DFT results

Task: estimate the r2SCAN+rVV10 result for the reaction Hf(HCOO)* + F* + HCOOH(g) → Hf(HCOO)2* + HF(g) at a top Hf atom (originally bonded to 6 F; already out on the surface, 6.3 Å from its lattice site) on fluorine-terminated m-HfO₂(-111) with a F surface density of 18.3 nm⁻² (rebuilt surface structure, A_cell = 1.31 nm²) (remark: not checked against measurements; includes a rearrangement of the surface; the surface has many rebuilt forms, and lower ones may exist; the surface is metastable, as it has a lower form).
Answer: reaction energy of the ligand's uptake -0.42 eV

Task: estimate the RPBE//r2SCAN+rVV10 result for the reaction Ga* + F* + HI(g) → GaI* + HF(g) at the added Ga atom (originally bonded to 6 F) on GaF3(01-12) with one added GaF3 unit (2.01 nm² cell) (remark: not checked against measurements).
Answer: reaction energy of the ligand's uptake -0.53 eV

Q: What does r2SCAN+rVV10 give for the reaction HfH2* + F* + SiH4(g) → HfH3* + SiH3F(g) at the added Hf atom (originally bonded to 6 F) on HfF4(100) with one added HfF4 unit (1.52 nm² cell) (remark: not checked against measurements)?
A: The reaction energy of the ligand's uptake is 0.90 eV.

Task: estimate the r2SCAN+rVV10 result for the reaction Sc* + DME(g) → Sc(DME)* (DME = 1,2-dimethoxyethane) at a top Sc atom (originally bonded to 5 F) on fivefold site of ScF₃(100) (1.62 nm^2 surface supercell) (remark: not checked against measurements; includes a rearrangement of the surface).
Answer: reaction energy of the ligand's uptake -2.21 eV

Task: estimate the HSE06-D3(BJ)//r2SCAN+rVV10 result for the reaction Al* + F* + Hdmae(g) → Al(dmae)* + HF(g) (dmae = 2-dimethylaminoethoxide) at a top Al atom (originally bonded to 3 F and 3 O) on F-terminated α-Al₂O₃(0001) (10.2 F/nm²) (rebuilt surface structure, A_cell = 1.37 nm²) (remark: not checked against measurements; the surface has many rebuilt forms, and lower ones may exist).
Answer: reaction energy of the ligand's uptake -2.34 eV

Task: estimate the HSE06-D3(BJ)//r2SCAN+rVV10 result for the reaction AlI2* + F* + SiI4(g) → AlI3* + SiFI3(g) at a top Al atom (originally bonded to 6 F) on sixfold-coordinated site on the α-AlF₃ (01-12) surface (1.92 nm^2 surface supercell) (remark: not checked against measurements; a state may be metastable).
Answer: reaction energy of the ligand's uptake 1.44 eV